Crystal; Space group; Theory; Result
Rb2BO3; P63/mmc; r2SCAN; effective hole mass parallel to the ab plane 6.4 m₀
GaMoO3; C2/c; r2SCAN+U; "hole effective mass at 7° from the normal to the bc plane 7.0 m₀; hole effective mass along the b axis 7.5 m₀; valence-band hole effective mass at an angle of 7° to c 14 m₀"
CdRhF6; R-3; r2SCAN; "effective hole mass parallel to the ab plane 8.3 m₀; m_h* along c 13 m₀"
C10H8O4; P-1; r2SCAN+rVV10; "m*_h,a 1.7 m₀; valence-band hole effective mass at an angle of 4° to c 12 m₀"